Calculated properties

## Be<sub>3</sub>Mg<sub>2</sub>CdSe<sub>6</sub> (C2, No. 5)
DFT-HSE06 results
computed bandgap energy: 3.37 eV

## SnBr<sub>2</sub> (tin(II) bromide) (C2/m, No. 12), at 6 GPa
DFT-HSE06 results
computed bandgap energy: 1.69 eV
experiment: SnBr2 (Pnma) at ambient pressure: band gap = 3.4 eV